cyclo[CH2CH2CH2CH2CH] adsorbed on Ir(111)
functional: RPBE//rev-vdW-DF2
remark: the same calculation in rev-vdW-DF2 missed its lab check
ΔE_form (ref. CH4(g) and H2(g)): 5.11 eV

F dopant at the O site of amorphous In-Zn-O with cation ratio In:Zn = 2:1, fourfold oxygen site, In–O bonds of 2.05, 2.10, 2.20 and 2.34 Å before substitution, εF at the CBM, ½F2 and ½O2 as references
functional: r2SCAN
remark: a learned potential made the glass; not checked against measurements; one site in one model
energy required to form the defect in charge state +1: -2.33 eV

atomic H adsorbed on Al/Ni-terminated NiAl(110) precovered with 0.6 Ni(Cp) per nm², supercell area of 1.64 nm²
functional: r²SCAN+rVV10//rev-vdW-DF2
remark: the same calculation in rev-vdW-DF2 missed its lab check on clean surfaces
formation energy E_f with respect to gaseous H2: -0.49 eV

RhCl adsorbed on Rh(211) with an Cl precoverage of 3.7 nm⁻², supercell area of 1.07 nm²
functional: rev-vdW-DF2
remark: this method missed its lab check on clean surfaces
energy of formation from Rh(s), HCl(g) and H2(g): -0.80 eV
change in adsorbate binding energy from the clean surface (positive = weakened, negative = strengthened): 0.37 eV

Cl at an interstitial site in amorphous In-Zn oxide (In:Zn = 1:2 at. ratio), at a site where it rests at charge -1 as a chloride ion, with Cl bonded to Zn at 2.30 Å, Zn at 2.43 Å, Zn at 2.46 Å, In at 2.92 Å, Fermi level at the conduction band minimum, against ½Cl2
functional: HISS
remark: a learned potential made the glass; not checked against measurements; one site in one model; includes a lasting rearrangement of the glass
energy required to form the defect in charge state -1: -1.15 eV

HfN (Fm-3m), neutral N vacancy, rich limits set by the pure elements or spontaneous vacancies, ignoring other compounds
functional: r2SCAN
remark: not checked against measurements
E_f (Hf-rich): 0.00 eV
E_f (N-rich): 0.89 eV

Al(C2H5)3I adsorbate on γ-phase TiAl(110) with Al termination
functional: r²SCAN+rVV10//rev-vdW-DF2
remark: the same calculation in rev-vdW-DF2 missed its lab check; the slab's lower magnetic state isn't used
formation energy w.r.t. Al(s) + CH4(g) + HI(g) + H2(g): 2.36 eV

V_S near the interface of amorphous SiO2 deposited on monolayer MoS2, 1.5 Å into the monolayer MoS2 from interface 2, at a site bonded to 3 Mo, Fermi level at the VBM of monolayer MoS2, against orthorhombic S8
functional: HISS
remark: one site in one model; the defect moves or rebonds away from this site; includes a wider rearrangement of the stack; not converged with the cell's size; not checked against measurements
formation energy of the +2 charge state: 3.49 eV